(111) face of silicon with every top atom singly terminated by hydrogen and a subsequent HCl loading of 0.9 nm⁻², recoil ejection of SiCl from the surface, kick along the outward normal to the group SiCl as a whole, which has 3 Si-Si bonds to the surface and whose Si lies 2.24 Å below the highest atom, 1.15 nm² cell at 0 K, one trajectory after a recoil of 9.623 eV by r²SCAN molecular dynamics → SiCl height at 124.09 fs relative to its initial position 3.52 Å